DFT results

* Al2Se5 (I4/m, No. 87), uniaxially strained by +2% along [100]: AM05 E_strain 1.077 meV per atom, uniaxial stress (+ tensile, − compressive) 0.774 GPa
* NaBrF2 (P6_3/mmc, No. 194), uniaxially strained by -1.5% along [0001]: BEEF-vdW E_strain 0.861 meV per atom, uniaxial stress (+ tensile, − compressive) -0.842 GPa
* alpha-Mg2C3, -1.2% (001) biaxial strain: vdW-DF E_strain 2.389 meV per atom, half-trace of the in-plane stress tensor (compression negative) -2.409 GPa
* CaO, under +3% shear between [110] and [001]: rigid-ion Morse (force field) E_strain 1.743 meV per atom, tangential stress 1.369 GPa
* InGa5B2Sb8 (R3m, No. 160), -3% strain along [11-20], no Poisson relaxation: r²SCAN E_strain 8.559 meV per atom, uniaxial stress (+ tensile, − compressive) -3.502 GPa
* SrCu2O2 (I41/amd), +2% uniaxial strain along [001], other dimensions held: r²SCAN E_strain 3.338 meV per atom, uniaxial stress (+ tensile, − compressive) 3.800 GPa
* Mg3BN3 (P6_3/mmc, No. 194), -0.8% (10-10) biaxial strain: GGA-PBEsol E_strain 0.901 meV per atom, half-trace of the in-plane stress tensor (compression negative) -1.464 GPa
* stannite Cu2HgSnSe4 (I-42m, No. 121), under +4.5% shear between [001] and [110]: GAM E_strain 4.495 meV per atom, tangential stress 1.166 GPa
* stannite Cu2CdSnS4, uniaxially strained by +3.6% along [100]: BEEF-vdW E_strain 3.358 meV per atom, uniaxial stress (+ tensile, − compressive) 1.427 GPa
* beta-V2O5, +2.4% (001) biaxial strain: optB88-vdW E_strain 9.383 meV per atom, half-trace of the in-plane stress tensor (compression negative) 5.351 GPa
* Ga5AlP4As2 (P3m1, No. 156), uniaxially strained by -2% along [11-20]: r²SCAN E_strain 3.542 meV per atom, uniaxial stress (+ tensile, − compressive) -2.689 GPa
* Cs3K2AgSb2 (R-3m), -4.5% biaxial strain in the (0001) plane, other dimensions held: r2SCAN+SOC E_strain 24.42 meV per atom, half-trace of the in-plane stress tensor (compression negative) -2.334 GPa
* Na3In2GaO6 (P-31m, No. 162), uniaxially strained by -1% along [0001]: r²SCAN E_strain 0.849 meV per atom, uniaxial stress (+ tensile, − compressive) -2.298 GPa
* wurtzite ZnO (P63mc), +1.6% biaxial strain in the (10-10) plane: PET-MAD-S 1.6 (machine-learned potential) E_strain 3.654 meV per atom, half-trace of the in-plane stress tensor (compression negative) 3.072 GPa
* 2H-SnS2 (P-3m1, No. 164), +1.6% equibiaxial strain in (10-10), other strain components zero: BEEF-vdW E_strain 2.487 meV per atom, half-trace of the in-plane stress tensor (compression negative) 0.995 GPa
* SnGeSi6 (P-42m, No. 111), -1.2% (001) biaxial strain: PET-OMAD-S (machine-learned potential) E_strain 2.397 meV per atom, half-trace of the in-plane stress tensor (compression negative) -1.487 GPa
* BaPbI (R-3m, No. 166), +3% strain along [11-20], no Poisson relaxation: rev-vdW-DF2 E_strain 3.912 meV per atom, uniaxial stress (+ tensile, − compressive) 0.892 GPa
* Ti3Pd5 (P4/mmm, No. 123), +0.8% (110) biaxial strain: HSE12s E_strain 1.893 meV per atom, half-trace of the in-plane stress tensor (compression negative) 2.418 GPa
* Cs5AgCl4 (I4/mmm, No. 139), uniaxially strained by +0.8% along [001]: r2SCAN+SOC E_strain 0.240 meV per atom, uniaxial stress (+ tensile, − compressive) 0.210 GPa
* Co3Si (P6_3/mmc, No. 194), +2% (10-10) biaxial strain: PET-MAD-S 1.6 (machine-learned potential) E_strain 11.58 meV per atom, half-trace of the in-plane stress tensor (compression negative) 8.938 GPa
* Ga5AlN2P4 (P3m1), +1.6% biaxial strain in the (11-20) plane, other dimensions held: GGA-PBEsol E_strain 6.340 meV per atom, half-trace of the in-plane stress tensor (compression negative) 3.601 GPa
* Hg2Zn3S2Te3 (Imm2), +2% uniaxial strain along [100]: optB88-vdW E_strain 2.567 meV per atom, uniaxial stress (+ tensile, − compressive) 0.995 GPa
* Cd2Hg2ZnS5 (I-4m2, No. 119), -1.5% (001) biaxial strain: Stillinger-Weber (force field) E_strain 3.652 meV per atom, half-trace of the in-plane stress tensor (compression negative) -1.657 GPa
* ZnS (P3m1, No. 156), +0.8% (0001) biaxial strain: r²SCAN E_strain 1.250 meV per atom, half-trace of the in-plane stress tensor (compression negative) 1.263 GPa
* BaWSe4 (I4_1/amd, No. 141), +1% (001) biaxial strain: r²SCAN E_strain 0.854 meV per atom, half-trace of the in-plane stress tensor (compression negative) 0.358 GPa
* Al4NAs3 (Amm2, No. 38), +1.5% equibiaxial strain in (001), other strain components zero: SevenNet-l3i5 (machine-learned potential) E_strain 4.369 meV per atom, half-trace of the in-plane stress tensor (compression negative) 2.315 GPa
* anti-K2NiF4-type Ca4Bi2O, under +2.25% shear between [001] and [110]: GGA-PBEsol E_strain 0.999 meV per atom, tangential stress 0.554 GPa
* CdHfN2 (R-3m), +0.8% biaxial strain in the (0001) plane: r2SCAN+SOC E_strain 2.264 meV per atom, half-trace of the in-plane stress tensor (compression negative) 3.542 GPa
* Mg4TaNbN6 (Cm, No. 8), +2.4% equibiaxial strain in (100), other strain components zero: GGA-PBEsol E_strain 11.67 meV per atom, half-trace of the in-plane stress tensor (compression negative) 5.709 GPa
* Ag3SbO4 (P-43n), +1% uniaxial strain along [110]: HSE E_strain 0.104 meV per atom, uniaxial stress (+ tensile, − compressive) 0.288 GPa
* YScIn2N4 (P4/mmm, No. 123), +1.2% (001) biaxial strain: PET-OMAD-S (machine-learned potential) E_strain 3.543 meV per atom, half-trace of the in-plane stress tensor (compression negative) 3.604 GPa
* KLi2SbS4 (I-42m), +4.5% shear strain between [110] and [001]: MACE-MPA-0 (machine-learned potential) E_strain 2.266 meV per atom, tangential stress 0.640 GPa